Calculated properties

When the reaction [C2H3O2]* + Hf(NEtMe)4 → NEtMe* + [C2H3O2]Hf(NEtMe)3* (Hf(NEtMe)4 = tetrakis(ethylmethylamido)hafnium) at a full inhibitor layer of acetic acid (bound by AcOH + OH* → C2H3O2* + H2O; 6.7 per nm²), less one molecule per cell, on OH-terminated amorphous HfO₂ (6.7 OH nm⁻²) (in-plane cell area 1.19 nm², pressure of the gas 10 Pa) is calculated with transition-state theory on ωB97M-V//r2SCAN+rVV10 (remark: not checked against measurements; an unconfirmed saddle; crowded by its periodic images; one patch of a glass that a learned potential made; with estimated vibrations), the log10 of the rate constant from the adsorbed state in s⁻¹ at 250 °C is -5.0.

We ran scalar-relativistic r2SCAN on an isolated system of one neutral yttrium atom and one neutral lanthanum atom (lowest-energy state found, separate α and β spatial orbitals) and found that its 2M_S at R = 0.8 Å is 2, its 2M_S at R = 0.9 Å is 2, its 2M_S at R = 1 Å is 2, its 2M_S at R = 1.1 Å is 2, its 2M_S at R = 1.2 Å is 2 and its 2M_S at R = 1.3 Å is 4.

We ran HSE06 on r2SCAN+rVV10 geometries on polar orthorhombic (Pca21) Hf0.5Zr0.5O2 with Ti on 6.25% of the cation sites ((111) film at -2% biaxial strain, one quasi-random Hf15Zr15Ti2O64 cell, uniform polarization reversal with oxygen crossing the cation planes, through Pbcm) and found that its calculated E_gap (at the transition state) is 4.80 eV.

When Mg at the coincidence interface of Cu(111) with Ta-terminated trigonal Ta2N(0001) (substituting for Cu 3.3 Å from the interface plane, one solute atom per 0.72 nm², matched at 13:9 surface cells, rotated by 13.9°, Ta2N strained by -1.2% and -1.2%) is calculated with r2SCAN (remark: not checked against measurements; an idealized interface, with no sites tried inside the Ta2N), the E_seg vs. substitutional solute in bulk Cu (E_seg < 0: segregation favored) is 0.11 eV.

We ran rev-vdW-DF2//r2SCAN+rVV10 on the reaction AsH3(g) → AsH2* + H* (dissociative adsorption) at two bonded surface atoms (bare Si and bare Si) on Si(110) surface with its remaining dangling bonds terminated by H (1.25 nm² supercell) (remark: not checked against measurements) and found that its adsorption energy prior to reaction, negative for binding is -0.68 eV and its product energy referenced to the separated reactants is -2.32 eV.

We ran B2GP-PLYP-D3(BJ)//ωB97X-D3(BJ) on gaseous SeH(SMe) (name: hydrido(methanethiolato)selenium) (remark: not checked against measurements) and found that its ionisation energy (vertical) is 9.12 eV, its adiabatic IP is 8.23 eV, its adiabatic electron affinity (EA_a) is 0.65 eV and its first VDE of the corresponding monoanion is 1.89 eV.

We ran harmonic transition-state theory on RPBE//rev-vdW-DF2 on the CoSi(100) surface reaction SiIN(C(CH₃)(NCH(CH₃)₂))(CH(CH₃)₂) → iPr-amd + SiI (Co/Si termination, all species adsorbed) (iPr-amd: N,N'-diisopropylacetamidinate) (remark: no saddle, as the path falls straight to the products) and found that its base-10 logarithm of the forward reaction rate constant in s⁻¹ at 200 °C is 9.8, its base-10 logarithm of the forward reaction rate constant in s⁻¹ at 300 °C is 10.3, its base-10 logarithm of the forward reaction rate constant in s⁻¹ at 400 °C is 10.7 and its log10 of the reverse reaction rate per site in s⁻¹ at unit coverages and 300 °C is 4.1.

We ran harmonic transition-state theory on RPBE//rev-vdW-DF2 on the elementary step TiI₄* + AlH₃* → AlH₃I* + TiI₃* on the Al-terminated (110) surface of γ-TiAl (remark: may include the slab's own magnetism; an adsorbed state has a lower form, perhaps behind a barrier; only an estimate, as no saddle converged; further bonds break past the saddle) and found that its 200 °C forward rate constant per site at unit coverages, log10(k/s⁻¹) is 11.1, its 300 °C forward rate constant per site at unit coverages, log10(k/s⁻¹) is 11.2 and its 400 °C forward rate constant per site at unit coverages, log10(k/s⁻¹) is 11.2.

We ran PBE0-D3(BJ)//ωB97X-D3(BJ) on the gas-phase ion-pair formation e⁻ + Co(CO)(NO) → Co(NO)⁻ + CO⁺ + e⁻ (remark: not checked against measurements) and found that its Eth (thermochemical, 0 K) is 14.58 eV.

When the reaction CH2CHC(O)CHCHC* → CH2CHC(O)CHCC* + H* on Rh(211) is calculated with optB88-vdW//rev-vdW-DF2 (remark: the same calculation in rev-vdW-DF2 missed its lab check), the activation barrier relative to the adsorbed reactant is 0.82 eV.

We ran transition-state theory on optB88-vdW//r2SCAN+rVV10 on the reaction MoCp2H2 → MoH(C5H5)2* + H* (MoCp2H2 = bis(cyclopentadienyl)dihydridomolybdenum) at a full inhibitor layer of butanethiol (bound by BuSH → C4H9* + S* + ½ H2; 2.7 per nm²), less one molecule per cell, on bare W(110) (1.48 nm² cell, gas at 10 Pa) (remark: not checked against measurements; its electronic state is in doubt; the inhibitors move aside, over an unknown barrier; with estimated vibrations) and found that its Ea(from adsorbed state, 250 °C) in the Arrhenius rate law is 0.60 eV, its log10 of the rate constant from the adsorbed state in s⁻¹ at 250 °C is 7.3, its lg(k_rev/s⁻¹), T = 250 °C is 4.5 and its lg of the reactive collision probability at the surface at 250 °C is 0.0.

We ran ωB97M-V//ωB97X-D3(BJ) on the gas-phase dissociation Mo(NtBu)2Br⁻ → Mo(NtBu)2 + Br⁻ (remark: not checked against measurements; a ground state's spin is unsure) and found that its D(0 K) is 2.63 eV.

We ran HSE06 on a B–H defect pair (B_C–Hᵢ) in 4H-silicon carbide (4H polytype, charge -1, spin 1/2, on the quasi-cubic site of C, about Cs symmetry, nucleus: Si with 1 H at 1.70 Å, 3 C at 1.87 to 1.89 Å and 1 B at 1.99 Å, 1.7 Å from the atom with the most spin) (remark: this charge is never the stable one; rough, as it's sensitive to the k-mesh; the isotropic part lacks core polarization) and found that its ²⁹Si a_iso is -129 MHz and its axial component b of the ²⁹Si hyperfine tensor (A∥ = a + 2b) is -4.10 MHz.

We ran HSE06 on HfRhSi in No. 62 (at the r2SCAN equilibrium geometry, lattice constants ordered b < a < c) and found that its (ρ₀λ)_a, constant mean free path is 21.6 ×10⁻¹⁶ Ω m², its ρλ along the b axis at constant λ is 15.9 ×10⁻¹⁶ Ω m², its ρλ along the c axis at constant λ is 14.6 ×10⁻¹⁶ Ω m² and its ratio λ/⟨σ⟩ of mean free path to direction-averaged conductivity (constant λ) is 16.9 ×10⁻¹⁶ Ω m².

We ran r2SCAN+rVV10 on wurtzite AlN with Zn on 12.5% of the cation sites and Ti on 12.5% of the cation sites (stress-free, one quasi-random Al36Zn6Ti6N48 cell, single domain) and found that its e33^clamped-ion is -0.62 C m⁻², its internal-relaxation part of the piezoelectric stress coefficient e33 is 2.37 C m⁻² and its C33 (clamped-ion) is 432 GPa.

We ran PBEsol on t-phase HfO₂ (P42/nmc) with 9.38% Mn (cation-site basis) and 4.69% compensating O vacancies (O-site basis) (0 GPa, Hf₂₉Mn₃O₆₁ quasirandom supercell, single configuration) (remark: the same calculation in r2SCAN+rVV10 missed its lab check; the tetragonal cell is distorted, and is tetragonal only on average) and found that its tr(ε^S)/3 (static, relative) is 26.8, its smallest principal static relative permittivity, strain-clamped is 25.3, its intermediate principal component of the static permittivity tensor (clamped) is 27.3 and its highest principal component of the static clamped-strain permittivity is 27.7.

We ran r2SCAN on PBEsol geometries on oxygen atoms inserted at random interstitial positions in tungsten disilicide (WSi₂) in No. 139 (concentration of 3.2 per 100 host sites) and found that its density of states at the Fermi level is 0.079 states/(eV atom).

We ran r2SCAN on the Cl-doped Σ27(115)[11̄0] STGB in fcc Cu (preferred segregation site, areal solute density 1/1.00 nm⁻²) and found that its distance from the Cl solute to the nearest Cu atom is 2.50 Å, its Bader partial charge of the Cl impurity atom is -0.62 e and its Voronoi volume of the Cl solute is 13.5 Å^3.

We ran HSE06 on a P–H defect pair (P_Si–Hᵢ) in beta-silicon nitride in No. 176 (charge -1, spin 1/2, about C1 symmetry, nucleus: Si with 4 N at 1.72 to 1.74 Å, 2.59 Å from the atom with the most spin) (remark: this charge is never the stable one; the isotropic part lacks core polarization) and found that its smallest-magnitude principal value of the ²⁹Si hyperfine tensor is -13.3 MHz, its ²⁹Si A-tensor principal component of second-largest magnitude is -14.2 MHz and its largest-magnitude principal component of A(²⁹Si) is -18.6 MHz.

When the coincidence interface of RuAl(110) with Si-terminated 3C-SiC(111) (near-coincidence 13:20 cell, rotated through 16.1°, SiC layer under 0.8% and -1.3% in-plane strain) is calculated with RPBE (remark: not checked against measurements; an idealized interface), the W_sep, cleavage plane in RuAl behind its interfacial layer is 3.53 J m⁻².

When polar Pca2₁ Hf₀.₅Zr₀.₅O₂ containing Ni on 6.25% of cation sites together with compensating O-site vacancies on 3.12% of O sites (0 GPa, Hf₁₅Zr₁₅Ni₂O₆₂ quasirandom supercell, single configuration) is calculated with r2SCAN (remark: not checked against measurements), the a is 5.242 Å, the b-axis length is 5.051 Å and the c-axis length is 5.089 Å.

When the gas-phase dissociative electron attachment e⁻ + PH2(OEt) → PH2 + OEt⁻ is calculated with ωB97M-V//ωB97X-D3(BJ) (remark: not checked against measurements), the Eth (thermochemical, 0 K) is 1.82 eV.

When Rh₃In₂S₂ shandite (r2SCAN-relaxed structure) is calculated with r2SCAN with spin–orbit coupling + Boltzmann transport with a constant relaxation time (remark: the same calculation in r2SCAN missed its lab check on Hall coefficients for a constant mean free path), the ordinary RH (B ∥ a, B → 0, 295 K) is 6.39 ×10⁻¹⁰ m³/C, the low-field ordinary RH (295 K, H ∥ c) is 9.41 ×10⁻¹⁰ m³/C and the ordinary ⟨RH⟩ (295 K, B → 0, orientation average) is 7.40 ×10⁻¹⁰ m³/C.

We ran r2SCAN on an O atom (bonded to 2 In and 1 Ga at 1.83 to 2.24 Å) in amorphous InGaZnO₄ generated with a cooling rate of 3 K/ps (sample 1, generated by quenching, no defect introduced) (remark: such values missed their lab check; a learned potential made the glass) and found that its ¹⁷O quadrupole coupling C_Q (eQV_zz/h) is 4.98 MHz and its electric field gradient asymmetry parameter is 0.09.

When an adlayer of CoCp on Co(0001) (1.33 nm² cell) is calculated with rev-vdW-DF2 (remark: not checked against measurements; at best metastable in rev-vdW-DF2), the average formation energy per adsorbate with respect to solid Co, CH₄ gas and H₂ gas, 3.8 adsorbates/nm² is 5.47 eV.

When an O atom (bonded to 3 In and 1 Zn; 3.48 Å from the defect) at interstitial H (charge -1; as a hydroxyl; nearest metals Ga at 2.3 Å, In at 2.7 Å, In at 2.7 Å, Zn at 3.1 Å and In at 3.2 Å) in non-crystalline In–Ga–Zn oxide with [In]:[Ga]:[Zn] = 3:1:2 is calculated with HSE06 on r2SCAN geometries (remark: such values missed their lab check; a learned potential made the glass; metals trap two of the electrons, and in HSE06 such forms are almost never as stable as charge +1; includes a lasting rearrangement of the glass; the sign means little, as η is near 1), the ¹⁷O quadrupole coupling C_Q (eQV_zz/h) is 2.10 MHz.

When O vacancy in the vicinity of the a-In₃GaZn₂O₈/a-Al₂O₃ interface (d = 2.8 Å from interface 2 into a-In₃GaZn₂O₈, first shell 1 Ga / 1 In / 1 Zn) is calculated with r2SCAN (remark: one site in one model; one charge is only metastable; the glass itself may hold the carrier; includes a wider rearrangement of the stack; not converged with the cell's size; a lower structure may be missing; the same calculation in HSE06 missed its lab check), the ε(+2/0) − E_VBM, a-In₃GaZn₂O₈ is 1.75 eV.

We ran ωB97M-V//ωB97X-D3(BJ) on dissociative electron attachment to gas-phase AgCl(PH₃) yielding Cl⁻ and Ag(PH₃) (remark: not checked against measurements) and found that its Eth (thermochemical, 0 K) is 0.80 eV.

When O-deficient site (V_O) with added H close to the a-HfO₂/a-InGaZnO₄ interface (d_int = 2.4 Å (in a-InGaZnO₄, from interface #1)) is calculated with HISS (remark: one site in one model; one charge is only metastable; the glass itself may hold the carrier; the passivant doesn't stay bonded at the defect; includes a wider rearrangement of the stack; its depth differs with its charge; the same calculation in HSE06 missed its lab check), the ε(+3/+1) − E_VBM, a-InGaZnO₄ is 4.08 eV.

When the gas-phase ion-pair formation e⁻ + MeNH2 → CH3⁺ + NH2⁻ + e⁻ (parent molecule: methylamine) is calculated with r2SCAN-D4//ωB97X-D3(BJ) (remark: not checked against measurements), the Eth (thermochemical, 0 K) is 12.85 eV.

We ran HSE06-D3(BJ)//r2SCAN+rVV10 on the reaction Ru(tmm)(CO)3 → Ru(tmm)(CO)2* + CO (Ru(tmm)(CO)3 = tricarbonyl(trimethylenemethane)ruthenium) at a full inhibitor layer of acetylacetone (enol) (bound by Hacac + OH* → C5H7O2* + H2O; 2.0 per nm²), less one molecule per cell, on amorphous TiO2 with 4.1 OH per nm² (1.46 nm² cell) (remark: not checked against measurements; from a constrained structure, not a true saddle; one patch of a glass that a learned potential made) and found that its saddle-point energy relative to the isolated reactants is 1.03 eV, its energy barrier with respect to the adsorbed state is 1.91 eV and its inhibitor-induced shift in transition-state energy (inhibited minus uninhibited surface, each at its best site) is 0.23 eV.

We ran transition-state theory on optB88-vdW//r2SCAN+rVV10 on the reaction [Cl]* + Ru(EtCp)2 → EtCp* + [Cl]Ru(EtCp) (Ru(EtCp)2 = bis(ethylcyclopentadienyl)ruthenium) at a full inhibitor layer of chlorotrimethylsilane (bound by SiMe3Cl → SiC3H9* + Cl*; 2.2 per nm²) on clean TiN(100) (in-plane cell area 1.78 nm², pressure of the gas 10 Pa) (remark: not checked against measurements; from a constrained structure, not a true saddle; the reference layer relaxed to a lower form; with estimated vibrations) and found that its log10 of the site-normalised net rate (s⁻¹) at 150 °C, parallel reactions not considered is -41.1, its log10 of the site-normalised net rate (s⁻¹) at 250 °C, parallel reactions not considered is -32.8 and its log10 of the site-normalised net rate (s⁻¹) at 350 °C, parallel reactions not considered is -27.1.